First-principles data

tetragonal Mo2N
functional: HSE06+D3
spin moment of Mo: 0.00 μB

MoBr3 in Pmmn, orthorhombic
functional: revTPSS
remark: it relaxed far from the starting structure
spin moment of Mo: 1.62 μB

monoclinic MoO2 in P21/c
functional: r²SCAN+rVV10
spin moment of Mo: 0.00 μB

Mo2S3 in P21/m
functional: revPBE
spin moment of Mo: 0.00 μB

Mo5Ge3 in P6_3/mcm, hexagonal
functional: HSE06
spin moment of Mo: 0.50 μB

Ir3Ge7-type Mo3Sb7
functional: revPBE
spin moment of Mo: 0.00 μB

red bronze KMo3O9 in C2/m
functional: LDA
spin moment of Mo: 0.00 μB

δ-MoN in P6_3mc, hexagonal
functional: HSEsol
spin moment of Mo: 0.00 μB